First-principles data

formula & space group & case & functional & remark & result \\
\hline
hexagonal Ga1 Si1 Sr1 & P-6m2 & Ga-site In (In$_{Ga}$), 1 in 8 & HISS & - & DOS within ~0.4 eV of E$_F$ 0.290 states/eV per atom \\
S6 Ta1 Zr2 & - & two-dimensional structure & WC & doubtful & DOS within ~0.4 eV of E$_F$ 0.417 states/eV per atom \\
triclinic Ge2 S1 Se3 Y6 & P-1 & - & HSE & - & DOS within ~0.4 eV of E$_F$ 0.250 states/eV per atom \\
Ba8AuAg3 & R-3m & neutral Au-on-Ag antisite, 24-atom cell & GGA-PBEsol & - & DOS within ~0.4 eV of E$_F$ 1.006 states/eV per atom \\
orthorhombic C1 Ge3 Si2 Sn2 & Cmm2 & C-site P (P$_{C}$) (next to 4 Sn), 25% P & optB88-vdW & - & DOS within ~0.4 eV of E$_F$ 0.108 states/eV per atom \\
orthorhombic Al1 Au1 & Cmcm & Al-site Ga (Ga$_{Al}$), 1 in 12 & HSE & - & DOS within ~0.4 eV of E$_F$ 0.216 states/eV per atom \\
tetragonal Ce1 Fe2 P2 & I4/mmm & Ce-site La (La$_{Ce}$), 1 in 5 & mBEEF & - & DOS within ~0.4 eV of E$_F$ 0.958 states/eV per atom \\
hexagonal Co1 Sn2 Zr6 & P-62m & neutral Zr-site vacancy (V$_{Zr}$) (13-fold site), 27-atom cell & GGA-PBEsol & - & DOS within ~0.4 eV of E$_F$ 1.028 states/eV per atom \\
trigonal C6 Mo3 Si2 Ti1 & P3m1 & C-site N (N$_{C}$) (site 5 of 6), 1 in 24 & r²SCAN+SOC & doubtful: the cells may differ in a second way, such as a distortion that only some of them made, so their differences needn't come from the stated change & DOS within ~0.4 eV of E$_F$ 0.397 states/eV per atom \\
orthorhombic Ni1 Pd1 V2 & Cmmm & - & r²SCAN & - & DOS within ~0.4 eV of E$_F$ 0.901 states/eV per atom; modulus of rigidity (Hill average) 92.94 GPa; Hill Young's modulus E$_H$ 244.3 GPa; Poisson's ratio (Hill) 0.315; longitudinal wave velocity of the polycrystalline aggregate 6.282 km/s; speed of sound (shear waves, polycrystal) 3.268 km/s \\
Mg6Ga5Al & Immm & neutral Ga vacancy (site 1 of 3), 36-atom cell & HSE12s & - & DOS within ~0.4 eV of E$_F$ 0.320 states/eV per atom \\
tetragonal Pd9 W1 Zn2 & P4/mmm & Pd-site Au (Au$_{Pd}$) (site 3 of 4), 5.56% Au & GGA-PBEsol & - & DOS within ~0.4 eV of E$_F$ 0.634 states/eV per atom \\
YScInAl & P4mm & - & r²SCAN & - & DOS within ~0.4 eV of E$_F$ 0.562 states/eV per atom \\
tetragonal Ag1 Pd5 Y2 & I4/mmm & neutral Y-on-Ag antisite defect (Y$_{Ag}$), 32-atom cell & MS-PBEl & - & DOS within ~0.4 eV of E$_F$ 0.265 states/eV per atom \\
rhombohedral Au4 Ir3 La8 Pd1 & R-3m & - & r²SCAN & - & DOS within ~0.4 eV of E$_F$ 0.562 states/eV per atom \\
trigonal Ge11 Si1 Sn4 & P3m1 & - & optPBE-vdW & - & DOS within ~0.4 eV of E$_F$ 0.154 states/eV per atom \\
rhombohedral Ca2 Mg1 Zn3 & R-3m & neutral Ca self-interstitial (Ca$_{i}$), 24-atom cell & r²SCAN & - & DOS within ~0.4 eV of E$_F$ 0.482 states/eV per atom \\
rhombohedral Fe5 Mn3 & R-3m & - & BLYP & not the ground state; doubtful & DOS within ~0.4 eV of E$_F$ 1.621 states/eV per atom \\
orthorhombic Ba2 Cu1 O3 & Immm & Ba-site Y (Y$_{Ba}$), 25% Y & r²SCAN & - & DOS within ~0.4 eV of E$_F$ 0.252 states/eV per atom \\
orthorhombic Cd2 Cu2 Mg1 Pt1 Y3 & Amm2 & - & MS-B86bl & - & DOS within ~0.4 eV of E$_F$ 0.782 states/eV per atom; alloy formation enthalpy from the P-62m parent compounds Mg$_3$Y$_3$PtCu$_2$ and Cd$_3$Y$_3$PtCu$_2$ -8.491 meV per atom \\
CsCl-type ruthenium aluminide & - & Ru-site Rh (Rh$_{Ru}$), 1 in 16 & r²SCAN & - & DOS within ~0.4 eV of E$_F$ 0.705 states/eV per atom \\
tetragonal Ca1 Co1 Ge2 Ni1 & I-4m2 & Co-site Ir (Ir$_{Co}$), 1 in 5 & r²SCAN & - & DOS within ~0.4 eV of E$_F$ 0.455 states/eV per atom; near-E$_F$ spin polarization 8.57 %; net spin magnetisation per cell 4.994 μB; maximum local spin moment 1.135 μB \\
tetragonal Au2 Ge2 La1 & P4/nmm & - & SG4 & - & DOS within ~0.4 eV of E$_F$ 0.353 states/eV per atom \\
hexagonal Co9 Ir1 & P-6m2 & Co-site Pd (Pd$_{Co}$) (site 1 of 5), 11.1% Pd & HSE & doubtful: the run may have ended in a false, metastable or unconverged electronic or spin state & DOS within ~0.4 eV of E$_F$ 0.299 states/eV per atom; near-E$_F$ spin polarization 5.71 %; net spin magnetisation per cell 17.03 μB; maximum local spin moment 2.333 μB \\
Sc5SbTe4 & I4/m & S substituting for Te, 1 in 12 & r²SCAN+SOC & - & DOS within ~0.4 eV of E$_F$ 0.618 states/eV per atom \\
tetragonal Hf4 Mn1 & I4/m & - & WC & - & DOS within ~0.4 eV of E$_F$ 1.050 states/eV per atom \\
triclinic Pt3 S5 Sn1 Te3 & P1 & Te-site Se (Se$_{Te}$) (site 3 of 3), 1 in 6 & HSE06+D3(BJ) & - & DOS within ~0.4 eV of E$_F$ 0.077 states/eV per atom \\
rhombohedral Al4 Pt3 Rh1 & R3 & Pt-site Pd (Pd$_{Pt}$), 1 in 12 & optB88-vdW & - & DOS within ~0.4 eV of E$_F$ 0.403 states/eV per atom \\
tetragonal Ag1 Au6 & P4/mmm & Ag-site Ni (Ni$_{Ag}$), 1 in 4 & AM05 & - & DOS within ~0.4 eV of E$_F$ 0.314 states/eV per atom \\
Ag2TcBr6 & - & Zn substituting for Ag in a sheet, 1 in 8 & GGA-PBEsol & - & DOS within ~0.4 eV of E$_F$ 0.790 states/eV per atom \\
B2 TiRu & Pm-3m & Pb substituting for Ru, 12.5% Pb & r²SCAN & - & DOS within ~0.4 eV of E$_F$ 0.647 states/eV per atom \\
tetragonal Ga6 Y1 & P4/nbm & neutral Ga self-interstitial (Ga$_{i}$), 28-atom cell & HSE & - & DOS within ~0.4 eV of E$_F$ 0.202 states/eV per atom \\